Calculated properties

Task: estimate the GGA-PBEsol result for intermetallic Hf₂Mn (C2/m).
Answer: mean distance from the Mn site to its 8 nearest neighbours 2.679 Å